Within HSE, H substituting for O (site 2 of 2) in Ba2Ir3O9 (I23) (1 in 18) is found to have a D(E) averaged from about 0.4 eV below to about 0.4 eV above E_F of 0.243 states/eV per atom.

Within HSE12, the (10-11) surface of IrCo (R-3m) (4.5 Å film) is found to have a calculated bandgap of 0.0 eV.

PtRh2Ru (I-4m2, tetragonal) was studied in r²SCAN, where its calculated bandgap equals 0.0 eV.

A neutral Cs interstitial in Cs2NaMnH6 (P-3m1) (60-atom cell) was studied in HSE, where its net μ_spin per cell equals 13 μB and its max. atomic spin moment m_s equals 1.695 μB.

Ni_Pd in Pd2LaF8 (C2/m, monoclinic) (1 of 6 replaced) was studied in GGA-PBEsol (remark: doubtful), where its degree of spin polarisation around E_F equals -24.15 % and its net μ_spin per cell equals 2.099 μB.

The (100) surface of TaPt2Pd (Pmmn) (13.6 Å film) was studied in HSE, where its calculated bandgap equals 0.0 eV.

Sn2ZrHf2Se10 (P-1, triclinic) was studied in HSE06+D3(BJ), where its calculated largest energy gap near the Fermi level equals 0.549 eV and its calculated occupied-unoccupied gap equals 0.549 eV.

Within LDA, O_i^{×} in ZnMg5 (P4/mmm, tetragonal) (cell size N_atoms = 54) is found to have a D(E) averaged from about 0.4 eV below to about 0.4 eV above E_F of 0.369 states/eV per atom.